First-principles data

Calculations on ordered In1.5Ga0.5O3 (space group R-3, #148) with DFT-r2SCAN yield a magnetic moment per atom of 0.00 μB/atom.

Calculations on the (10-11) surface of Li2Sr2Mg15 (space group R-3m) with DFT-r2SCAN yield an E_vac − EF of 3.41 eV.